Calculated properties

compound & space group & system & functional & remark & result \\
\hline
ordered Hf0.5Zr0.5O2 & No. 7 & complex formed by Al substituting for Hf and Y substituting for Hf, polar orthorhombic phase, Hf and Zr in alternate (001) planes, charge -1, spin 1/2, about C1 symmetry, nucleus: Zr with 7 O at 2.06 to 2.33 Å, 3.62 Å from the atom with the most spin & r2SCAN on HSE06 geometries & this charge is never the stable one & ⁹¹Zr quadrupole coupling constant C_Q -28.1 MHz; Voronoi spin population of the atom -0.001 electrons \\
monoclinic ZrO2 & P21/c & Au on Zr's site, charge +2, spin 1/2, about C1 symmetry, nucleus: Zr with 7 O at 2.03 to 2.28 Å, 2.17 Å from the atom with the most spin & HSE06 hybrid DFT & - & ⁹¹Zr quadrupole coupling constant C_Q -22.1 MHz; EFG asymmetry (V_xx − V_yy)/V_zz 0.46; Voronoi spin population of the atom -0.013 electrons; s-projected spin magnetization within the atom's PAW sphere -0.002 electrons; p-orbital spin population in the atom's PAW sphere -0.001 electrons; d contribution to the site's PAW-sphere spin magnetisation -0.009 electrons \\